Computed values

Task: estimate the LDA result for CdTe [P6422] (remark: doubtful: the gap is so narrow that the bands may be crossed or inverted).
Answer: calculated bandgap energy 0.11 eV
Experiment gives CdTe (zinc blende, F-43m) a band gap of 1.5 eV.